{"compound": "monoclinic intermetallic BaPt₂Sn₂", "space_group": "P2₁/m", "system": "(001) surface plane, Ba-terminated, with Sn beneath and, on the other side, Pt-terminated, with 2 Sn beneath", "method": "r²SCAN", "avg. surface energy γs [J m-2]": 1.01, "average tensile surface stress (τ11 + τ22)/2 [N/m]": -0.1}
{"compound": "CuAu-ordered Ga₂AsP", "system": "(100) surface plane, GaAs-terminated, with GaP beneath and, on the other side, GaP-terminated, with GaAs beneath", "method": "r²SCAN", "avg. surface energy γs [J m-2]": 0.80, "onset of empty surface states below the bulk CB edge [eV]": 0.39, "average tensile surface stress (τ11 + τ22)/2 [N/m]": 0.6}
{"compound": "Li2PdSb", "space_group": "F-43m", "system": "(111) surface, ending in Li over Sb and, on the other side, ending in Li over Pd", "method": "r²SCAN", "avg. surface energy γs [J m-2]": 0.59, "average tensile surface stress (τ11 + τ22)/2 [N/m]": 0.1}
{"compound": "stannite HgCu₂SiTe₄", "space_group": "I4̄2m", "system": "(110) surface plane, Te-terminated, with 2 Cu beneath and, on the other side, HgSiTe₂-terminated, with Te beneath", "method": "r2SCAN+rVV10", "avg. surface energy γs [J m-2]": 0.57, "average tensile surface stress (τ11 + τ22)/2 [N/m]": 0.6}
{"compound": "tetragonal LaPt₂Si₂ (lanthanum platinum silicide)", "space_group": "P4/nmm", "system": "(001) surface plane, terminated by a half-occupied layer of La, with Pt beneath and, on the other side, terminated by a half-occupied layer of La, with Si beneath", "method": "r²SCAN", "avg. surface energy γs [J m-2]": 1.63, "average tensile surface stress (τ11 + τ22)/2 [N/m]": 0.6}
{"compound": "ScRh3B", "space_group": "Pm-3m", "system": "(111) surface, ending in B over ScRh3 and, on the other side, ending in ScRh3 over B", "method": "r²SCAN", "avg. surface energy γs [J m-2]": 2.31, "average tensile surface stress (τ11 + τ22)/2 [N/m]": 1.7}
{"compound": "Na2Ta4O11", "space_group": "R-3c", "system": "(01-12) surface, ending in 0.5 Na (out of NaO) over O, 2 O, Ta, O, Ta, O, Ta, 2 O, O, NaO and TaO and, on the other side, ending in Na0.5O (out of NaO) over TaO", "method": "r²SCAN", "avg. surface energy γs [J m-2]": 1.11, "energy of occupied surface states above the valence band maximum [eV]": 0.44, "average tensile surface stress (τ11 + τ22)/2 [N/m]": 0.7}
{"compound": "tetragonal Sc₂Rh₅AlB₂ (scandium rhodium aluminum boride)", "space_group": "P4/mbm", "system": "(100) surface plane, Sc-terminated, with Rh beneath and, on the other side, B-terminated, with Rh beneath", "method": "r²SCAN", "avg. surface energy γs [J m-2]": 2.45, "average tensile surface stress (τ11 + τ22)/2 [N/m]": 1.5}